Relaxed structures from a DFT study of W on Hf's site next to Y on Zr's site in HfZrO4 (Pc)

They can include metastable forms and reference structures, such as a clean host or a free molecule. Learned potentials proposed many of the starting structures, and made any amorphous part.

A periodic cell (Hf23O96WYZr23, charge -1, net moment 2 μB), relaxed in DD-r2SCAN (20.5% exact exchange):
144
Lattice="-5.2573 -10.0683 5.0593 -5.2122 5.0342 -10.1186 5.2723 -5.0342 -10.1186" pbc="T T T"
Zr -0.1 -1.178 -17.699
O -1.318 -4.835 -16.435
O -1.348 0.193 -16.434
O -0.671 -2.176 -15.884
Hf -2.407 -6.189 -15.187
Hf 0.22 -3.867 -15.179
Hf -2.404 -1.156 -15.171
O -3.79 -5.229 -13.892
O -1.177 -4.851 -13.918
O -3.793 -0.19 -13.913
O -1.172 0.196 -13.913
O -1.897 -7.209 -13.377
O 0.689 -2.896 -13.355
O -1.904 -2.155 -13.359
O -4.506 -7.924 -13.345
O -4.515 -2.875 -13.348
Zr 2.491 -3.853 -12.65
Zr -2.724 -8.903 -12.631
Zr -5.359 -6.217 -12.644
Zr -0.126 -6.215 -12.643
Zr -2.742 -3.856 -12.637
Zr -0.121 -1.182 -12.646
Zr -2.745 1.179 -12.641
O -3.983 -10.259 -11.378
O -1.354 -9.92 -11.387
O -3.986 -5.227 -11.363
O 1.244 -5.226 -11.373
O -1.37 -4.852 -11.371
O 3.878 -4.848 -11.387
O -3.99 -0.191 -11.371
O -1.369 0.183 -11.378
O -3.293 -7.899 -10.814
O -5.909 -7.216 -10.808
O -0.693 -7.223 -10.83
O -3.306 -2.857 -10.817
O 1.923 -2.852 -10.82
O -5.93 -2.183 -10.829
O -0.691 -2.181 -10.821
O -3.3 2.176 -10.82
Hf -2.401 -11.262 -10.101
Hf -5.03 -8.911 -10.113
Hf 0.198 -8.904 -10.103
Hf -2.419 -6.209 -10.103
Hf 2.822 -6.199 -10.122
Hf -5.041 -3.866 -10.118
Hf 0.203 -3.862 -10.114
Hf -2.418 -1.168 -10.114
Hf -5.039 1.174 -10.114
O -3.828 -10.28 -8.858
O -1.244 -9.815 -8.894
O -3.808 -5.22 -8.853
O 1.44 -5.219 -8.858
O -6.432 -4.849 -8.857
O -1.184 -4.842 -8.854
O 4.06 -4.84 -8.855
O -3.791 -0.182 -8.855
O -6.395 0.182 -8.854
O -1.176 0.186 -8.866
O -1.976 -12.259 -8.326
O -4.526 -7.913 -8.307
O 0.708 -7.894 -8.298
O -7.154 -7.193 -8.299
O -1.919 -7.172 -8.28
O 3.339 -7.183 -8.311
O -4.53 -2.875 -8.308
O 0.705 -2.874 -8.298
O -7.146 -2.161 -8.308
O -1.911 -2.154 -8.297
O -4.527 2.166 -8.307
Y -0.09 -11.277 -7.559
Zr -2.74 -8.911 -7.594
Zr 2.499 -8.875 -7.572
Zr -5.371 -6.222 -7.584
Zr -0.138 -6.211 -7.575
Zr -8.001 -3.878 -7.615
Zr -2.757 -3.853 -7.579
Zr 2.48 -3.854 -7.58
Zr -5.369 -1.179 -7.586
Zr -0.135 -1.167 -7.583
Zr -2.743 1.18 -7.579
O -4.003 -10.258 -6.317
O 1.319 -10.182 -6.259
O -1.4 -9.842 -6.267
O -9.233 -5.225 -6.328
O -4.007 -5.218 -6.315
O 1.235 -5.205 -6.315
O -6.621 -4.845 -6.313
O -1.388 -4.839 -6.309
O -3.984 -0.197 -6.318
O -1.357 0.19 -6.326
O -3.327 -7.877 -5.775
O 1.914 -7.84 -5.767
O -5.945 -7.22 -5.781
O -3.323 -2.851 -5.765
O -8.607 -2.812 -5.844
O -5.95 -2.181 -5.767
O -0.697 -2.182 -5.767
O -3.338 2.176 -5.778
O -0.692 -7.195 -5.749
O 1.923 -2.864 -5.747
O -0.738 -12.274 -5.617
Hf -5.047 -8.899 -5.069
Hf -7.666 -6.205 -5.059
Hf -2.44 -6.208 -5.056
Hf -5.058 -3.865 -5.053
Hf -2.421 -1.158 -5.065
Hf 0.194 -13.94 -5.043
Hf -2.429 -11.236 -5.039
Hf 0.187 -8.892 -5.049
Hf 0.179 -3.863 -5.049
O -3.826 -10.255 -3.788
O -1.192 -9.877 -3.777
O -9.046 -5.223 -3.8
O -3.812 -5.216 -3.796
O -6.427 -4.862 -3.796
O -1.2 -4.843 -3.792
O -3.822 -0.194 -3.803
O -1.193 0.2 -3.826
O -4.533 -7.898 -3.288
O -7.159 -7.203 -3.251
O -1.954 -12.201 -3.173
O -1.921 -7.192 -3.247
O -4.549 -2.872 -3.246
O 0.684 -2.894 -3.223
O -1.925 -2.151 -3.25
Zr -2.778 -8.885 -2.524
Zr -5.379 -6.242 -2.502
Zr -0.155 -6.211 -2.524
Zr -2.776 -3.85 -2.522
Zr -0.155 -1.174 -2.538
O -4.019 -5.216 -1.259
O -1.401 -4.846 -1.252
O -4.006 -10.253 -1.245
O -1.389 -9.879 -1.25
O -3.354 -7.878 -0.755
O -5.951 -7.269 -0.688
O -3.34 -2.836 -0.721
O -0.712 -2.177 -0.705
Hf -2.433 -11.255 -0.009
W -5.016 -8.947 0.019
Hf -2.455 -6.206 0.004
O -3.858 -10.332 1.238
O -3.768 -5.149 1.23
O -4.486 -8.007 1.654

A periodic cell (Hf23O96WYZr23, charge +1), relaxed in r2SCAN:
144
Lattice="-5.2808 -10.1022 5.078 -5.2348 5.0511 -10.1561 5.2962 -5.0511 -10.1561" pbc="T T T"
Zr -0.069 -1.147 -17.843
O -1.323 -4.819 -16.467
O -1.342 0.045 -16.505
O -0.591 -2.402 -15.876
Hf -2.409 -6.225 -15.247
W 0.253 -3.889 -15.24
Hf -2.47 -1.157 -15.179
O -1.022 -4.843 -14.07
O -3.748 -5.211 -13.968
O -1.235 0.247 -14.005
O -3.825 -0.209 -13.948
O 0.72 -3.036 -13.62
O -1.958 -2.21 -13.456
O -4.522 -7.923 -13.434
O -1.892 -7.178 -13.42
O -4.575 -2.886 -13.41
Zr -2.743 -8.894 -12.694
Zr -0.084 -6.251 -12.687
Zr -5.392 -6.243 -12.691
Zr 2.554 -3.902 -12.707
Zr -2.779 -3.832 -12.659
Zr -2.731 1.177 -12.676
Y -0.079 -1.204 -12.642
O -1.372 -4.869 -11.461
O -4.004 -10.344 -11.415
O -1.371 -9.902 -11.413
O -4.028 -5.251 -11.408
O 1.278 -5.236 -11.425
O 3.892 -4.865 -11.409
O -4.014 -0.186 -11.384
O -1.39 0.22 -11.359
O 1.879 -2.797 -10.983
O -3.323 -7.915 -10.887
O -5.975 -7.292 -10.895
O -0.681 -7.238 -10.875
O -3.353 -2.852 -10.867
O -5.976 -2.2 -10.856
O -3.327 2.205 -10.848
O -0.748 -2.229 -10.727
Hf 0.208 -8.925 -10.155
Hf -2.43 -6.224 -10.173
Hf 2.842 -6.231 -10.151
Hf -5.075 -3.89 -10.155
Hf -2.412 -11.252 -10.147
Hf -5.063 -8.953 -10.137
Hf 0.215 -3.88 -10.14
Hf -2.429 -1.169 -10.124
Hf -5.054 1.177 -10.136
O -3.759 -10.238 -8.915
O -1.161 -9.932 -8.897
O -3.813 -5.245 -8.895
O 1.471 -5.24 -8.881
O -6.448 -4.863 -8.886
O -1.185 -4.859 -8.905
O 4.096 -4.846 -8.902
O -6.447 0.186 -8.878
O -1.18 0.207 -8.858
O -3.811 -0.193 -8.828
O -1.908 -7.214 -8.358
O -1.943 -12.275 -8.344
O -4.559 -7.93 -8.346
O 0.725 -7.925 -8.345
O -7.191 -7.196 -8.306
O 3.378 -7.217 -8.324
O -4.562 -2.887 -8.348
O 0.733 -2.898 -8.326
O -7.193 -2.154 -8.323
O -1.939 -2.145 -8.274
O -4.533 2.172 -8.319
Zr -0.125 -11.282 -7.613
Zr -2.757 -8.901 -7.6
Zr 2.496 -8.907 -7.621
Zr -5.391 -6.235 -7.605
Zr -0.137 -6.229 -7.614
Zr -8.032 -3.877 -7.62
Zr -2.772 -3.872 -7.622
Zr 2.516 -3.875 -7.588
Zr -5.422 -1.206 -7.624
Zr -0.129 -1.191 -7.615
Zr -2.74 1.197 -7.617
O 1.267 -10.294 -6.339
O -3.946 -10.208 -6.274
O -1.355 -9.898 -6.34
O -9.283 -5.225 -6.333
O -4.025 -5.208 -6.337
O 1.233 -5.239 -6.322
O -1.393 -4.851 -6.336
O -6.656 -4.848 -6.333
O -4.135 -0.092 -6.267
O -1.428 0.164 -6.318
O -0.723 -12.295 -5.806
O -3.349 -7.851 -5.801
O 1.946 -7.899 -5.807
O -5.965 -7.219 -5.765
O -0.697 -7.237 -5.789
O 1.946 -2.888 -5.769
O -8.603 -2.846 -5.793
O -3.359 -2.821 -5.807
O -5.976 -2.185 -5.801
O -0.675 -2.197 -5.765
O -3.37 2.117 -5.706
Hf 0.191 -13.956 -5.092
Hf -2.449 -11.254 -5.091
Hf -5.069 -8.913 -5.063
Hf 0.2 -8.924 -5.077
Hf -7.704 -6.218 -5.085
Hf -2.44 -6.213 -5.072
Hf -5.082 -3.875 -5.083
Hf 0.188 -3.888 -5.065
Hf -2.398 -1.22 -5.052
O -3.827 -10.295 -3.782
O -1.186 -9.923 -3.816
O -9.099 -5.23 -3.814
O -3.837 -5.238 -3.814
O -1.201 -4.857 -3.796
O -6.469 -4.847 -3.809
O -3.803 -0.224 -3.845
O -1.172 0.175 -3.794
O -1.937 -12.29 -3.284
O -1.949 -7.213 -3.251
O -4.56 -2.892 -3.26
O -4.571 -7.931 -3.244
O -7.214 -7.203 -3.247
O 0.708 -2.895 -3.249
O -1.919 -2.176 -3.246
Zr -2.785 -8.919 -2.521
Zr -5.416 -6.226 -2.541
Zr -0.165 -6.238 -2.512
Zr -2.78 -3.885 -2.53
Zr -0.12 -1.2 -2.521
O -1.418 -9.936 -1.252
O -4.043 -5.244 -1.256
O -4.054 -10.298 -1.24
O -1.412 -4.86 -1.241
O -3.363 -7.914 -0.696
O -6.021 -7.266 -0.732
O -3.348 -2.858 -0.71
O -0.708 -2.186 -0.685
Hf -2.462 -11.292 0.016
Hf -5.095 -8.931 0.004
Hf -2.468 -6.224 0.004
O -3.841 -10.296 1.274
O -3.842 -5.233 1.266
O -4.587 -7.934 1.815

A periodic cell (Hf23O96WYZr23, net moment 1 μB), relaxed in r2SCAN:
144
Lattice="-5.2808 -10.1022 5.078 -5.2348 5.0511 -10.1561 5.2962 -5.0511 -10.1561" pbc="T T T"
Zr -0.078 -1.181 -17.793
O -1.32 -4.829 -16.469
O -1.344 0.106 -16.506
O -0.637 -2.308 -15.942
Hf -2.399 -6.211 -15.239
W 0.267 -3.873 -15.231
Hf -2.424 -1.185 -15.209
O -3.787 -5.237 -13.973
O -1.117 -4.836 -14.007
O -3.82 -0.217 -13.964
O -1.228 0.25 -14.006
O 0.719 -3.055 -13.597
O -1.962 -2.201 -13.45
O -4.534 -7.93 -13.423
O -1.901 -7.193 -13.418
O -4.574 -2.901 -13.408
Zr -2.752 -8.903 -12.693
Zr -5.392 -6.237 -12.693
Zr -0.109 -6.233 -12.703
Zr -2.763 -3.858 -12.691
Zr 2.543 -3.914 -12.71
Y -0.08 -1.206 -12.653
Zr -2.732 1.164 -12.695
O -4.002 -10.298 -11.421
O -1.372 -9.903 -11.413
O -4.021 -5.248 -11.413
O 1.274 -5.24 -11.426
O -1.371 -4.864 -11.433
O 3.892 -4.866 -11.411
O -4.009 -0.19 -11.402
O -1.39 0.219 -11.366
O 1.886 -2.808 -10.973
O -3.323 -7.902 -10.88
O -5.968 -7.267 -10.881
O -0.681 -7.236 -10.866
O -3.34 -2.857 -10.865
O -5.968 -2.196 -10.856
O -3.326 2.202 -10.863
O -0.734 -2.223 -10.723
Hf -2.422 -11.254 -10.159
Hf 0.209 -8.922 -10.154
Hf -2.428 -6.222 -10.166
Hf 2.845 -6.232 -10.153
Hf -5.064 -3.882 -10.158
Hf -5.053 1.173 -10.154
Hf -5.065 -8.94 -10.143
Hf 0.212 -3.885 -10.141
Hf -2.426 -1.176 -10.134
O -3.76 -10.236 -8.919
O -1.16 -9.928 -8.893
O -3.814 -5.243 -8.892
O 1.467 -5.241 -8.888
O -6.448 -4.858 -8.887
O -1.183 -4.856 -8.891
O 4.097 -4.864 -8.896
O -3.814 -0.196 -8.854
O -6.442 0.186 -8.883
O -1.179 0.202 -8.864
O -4.538 2.17 -8.355
O -1.955 -12.28 -8.35
O -4.559 -7.928 -8.337
O 0.721 -7.929 -8.34
O -7.193 -7.196 -8.31
O -1.912 -7.211 -8.348
O 3.362 -7.222 -8.339
O -4.561 -2.886 -8.341
O 0.728 -2.898 -8.324
O -7.193 -2.154 -8.32
O -1.943 -2.142 -8.271
Zr -0.13 -11.284 -7.614
Zr -2.759 -8.903 -7.602
Zr 2.507 -8.911 -7.61
Zr -5.398 -6.231 -7.606
Zr -0.133 -6.232 -7.611
Zr -8.033 -3.869 -7.612
Zr -2.773 -3.87 -7.617
Zr 2.516 -3.878 -7.597
Zr -5.409 -1.189 -7.615
Zr -0.131 -1.191 -7.614
Zr -2.755 1.192 -7.62
O 1.263 -10.3 -6.341
O -3.948 -10.213 -6.277
O -1.36 -9.902 -6.34
O -9.29 -5.23 -6.333
O -4.027 -5.212 -6.335
O 1.243 -5.243 -6.332
O -6.661 -4.851 -6.332
O -1.391 -4.852 -6.333
O -4.09 -0.103 -6.301
O -1.411 0.178 -6.323
O -0.722 -12.297 -5.802
O -3.347 -7.857 -5.794
O 1.919 -7.91 -5.801
O -5.964 -7.22 -5.767
O -0.704 -7.237 -5.787
O -8.602 -2.851 -5.784
O 1.944 -2.878 -5.775
O -3.353 -2.834 -5.796
O -5.97 -2.186 -5.791
O -0.681 -2.195 -5.765
O -3.384 2.184 -5.785
Hf 0.191 -13.967 -5.08
Hf -2.451 -11.26 -5.092
Hf -5.073 -8.917 -5.066
Hf 0.192 -8.929 -5.08
Hf -7.711 -6.224 -5.082
Hf -2.441 -6.212 -5.072
Hf -5.084 -3.873 -5.074
Hf 0.195 -3.891 -5.071
Hf -2.416 -1.203 -5.07
O -3.831 -10.298 -3.785
O -1.203 -9.919 -3.816
O -9.095 -5.235 -3.812
O -3.835 -5.24 -3.812
O -6.468 -4.851 -3.809
O -1.199 -4.856 -3.801
O -3.832 -0.259 -3.836
O -1.187 0.18 -3.802
O -1.938 -12.288 -3.282
O -7.208 -7.204 -3.251
O -1.948 -7.213 -3.252
O 0.707 -2.896 -3.257
O -1.927 -2.172 -3.254
O -4.57 -7.933 -3.243
O -4.572 -2.901 -3.246
Zr -2.785 -8.92 -2.526
Zr -5.417 -6.226 -2.539
Zr -0.154 -6.241 -2.527
Zr -2.783 -3.876 -2.531
Zr -0.128 -1.2 -2.53
O -1.414 -9.927 -1.254
O -4.041 -5.245 -1.254
O -4.048 -10.295 -1.243
O -1.41 -4.864 -1.249
O -3.359 -7.914 -0.695
O -6.009 -7.256 -0.722
O -3.345 -2.864 -0.706
O -0.715 -2.194 -0.71
Hf -2.46 -11.285 0.015
Hf -5.094 -8.929 0.001
Hf -2.462 -6.223 0.005
O -3.846 -10.292 1.273
O -3.836 -5.233 1.269
O -4.592 -7.935 1.816

A periodic cell (Hf23O96WYZr23, charge -1, net moment 2 μB), relaxed in r2SCAN:
144
Lattice="-5.2808 -10.1022 5.078 -5.2348 5.0511 -10.1561 5.2962 -5.0511 -10.1561" pbc="T T T"
Zr -0.099 -1.181 -17.768
O -1.327 -4.851 -16.493
O -1.356 0.194 -16.492
O -0.673 -2.186 -15.941
Hf -2.415 -6.21 -15.246
Hf 0.223 -3.88 -15.238
Hf -2.412 -1.16 -15.23
O -1.177 -4.865 -13.969
O -3.804 -0.194 -13.965
O -1.171 0.199 -13.964
O -3.801 -5.25 -13.942
O -4.528 -7.952 -13.396
O -1.909 -7.232 -13.428
O -4.538 -2.886 -13.399
O 0.69 -2.907 -13.406
O -1.915 -2.16 -13.409
Zr -2.734 -8.933 -12.68
Zr -5.38 -6.238 -12.693
Zr -0.125 -6.236 -12.693
Zr -2.752 -3.87 -12.686
Zr 2.504 -3.865 -12.699
Zr -0.12 -1.186 -12.695
Zr -2.756 1.183 -12.69
O -4.003 -10.294 -11.417
O -1.362 -9.956 -11.425
O -4.007 -5.246 -11.402
O 1.246 -5.243 -11.411
O -1.379 -4.868 -11.41
O 3.892 -4.864 -11.426
O -4.01 -0.193 -11.409
O -1.378 0.185 -11.417
O -3.307 -7.923 -10.852
O -0.696 -7.251 -10.869
O -3.321 -2.864 -10.855
O 1.931 -2.859 -10.858
O -5.956 -2.193 -10.867
O -0.695 -2.192 -10.859
O -3.314 2.186 -10.858
O -5.935 -7.244 -10.846
Hf -5.051 -8.941 -10.153
Hf 2.836 -6.221 -10.162
Hf -5.062 -3.879 -10.159
Hf 0.205 -3.875 -10.154
Hf -2.427 -1.172 -10.155
Hf -5.059 1.178 -10.154
Hf -2.41 -11.3 -10.14
Hf 0.201 -8.935 -10.142
Hf -2.428 -6.23 -10.143
O -3.84 -10.317 -8.891
O -1.243 -9.845 -8.925
O -3.82 -5.24 -8.885
O 1.451 -5.239 -8.89
O -6.455 -4.863 -8.89
O -1.184 -4.856 -8.886
O 4.083 -4.854 -8.888
O -3.803 -0.185 -8.888
O -6.419 0.185 -8.887
O -1.176 0.19 -8.899
O -1.986 -12.298 -8.357
O -4.549 -7.942 -8.338
O 0.707 -7.924 -8.33
O -7.188 -7.215 -8.33
O -1.931 -7.194 -8.311
O 3.349 -7.205 -8.342
O -4.553 -2.887 -8.339
O 0.705 -2.885 -8.33
O -7.181 -2.165 -8.34
O -1.923 -2.16 -8.329
O -4.551 2.171 -8.338
Y -0.091 -11.313 -7.588
Zr -2.751 -8.941 -7.625
Zr 2.512 -8.905 -7.603
Zr -5.394 -6.242 -7.615
Zr -0.137 -6.232 -7.606
Zr -8.036 -3.891 -7.646
Zr -2.768 -3.866 -7.61
Zr 2.492 -3.867 -7.61
Zr -5.392 -1.183 -7.617
Zr -0.135 -1.171 -7.613
Zr -2.754 1.184 -7.611
O -4.023 -10.294 -6.338
O 1.321 -10.217 -6.279
O -1.408 -9.876 -6.288
O -9.276 -5.244 -6.347
O -4.028 -5.236 -6.335
O 1.237 -5.223 -6.335
O -6.653 -4.86 -6.333
O -1.397 -4.855 -6.329
O -4.004 -0.198 -6.338
O -1.366 0.192 -6.346
O -8.646 -2.818 -5.865
O -3.341 -7.901 -5.794
O 1.923 -7.863 -5.786
O -5.972 -7.247 -5.801
O -0.695 -7.222 -5.769
O -3.338 -2.857 -5.785
O 1.931 -2.87 -5.767
O -5.977 -2.19 -5.787
O -0.701 -2.192 -5.787
O -3.352 2.186 -5.798
O -0.742 -12.319 -5.639
Hf 0.197 -13.987 -5.063
Hf -2.439 -11.274 -5.06
Hf -5.068 -8.928 -5.091
Hf 0.19 -8.921 -5.069
Hf -7.698 -6.226 -5.08
Hf -2.449 -6.228 -5.077
Hf -5.079 -3.878 -5.075
Hf 0.181 -3.876 -5.07
Hf -2.431 -1.162 -5.086
O -3.839 -10.292 -3.801
O -1.193 -9.908 -3.791
O -9.081 -5.243 -3.814
O -3.824 -5.236 -3.81
O -6.45 -4.876 -3.809
O -1.2 -4.856 -3.806
O -3.835 -0.197 -3.817
O -1.194 0.206 -3.841
O -4.556 -7.926 -3.303
O -7.194 -7.225 -3.264
O -1.932 -7.214 -3.26
O -4.572 -2.883 -3.26
O -1.937 -2.156 -3.263
O -1.965 -12.24 -3.186
O 0.683 -2.906 -3.236
Zr -0.154 -1.177 -2.55
Zr -2.789 -8.914 -2.535
Zr -5.401 -6.263 -2.515
Zr -0.154 -6.231 -2.536
Zr -2.787 -3.863 -2.534
O -1.398 -9.912 -1.252
O -4.039 -5.233 -1.261
O -1.41 -4.861 -1.253
O -4.024 -10.291 -1.244
O -3.368 -7.903 -0.755
O -5.974 -7.298 -0.686
O -3.355 -2.843 -0.722
O -0.716 -2.187 -0.706
Hf -2.441 -11.293 -0.011
W -5.037 -8.976 0.017
Hf -2.464 -6.226 0.002
O -3.872 -10.371 1.245
O -3.782 -5.17 1.236
O -4.512 -8.037 1.658
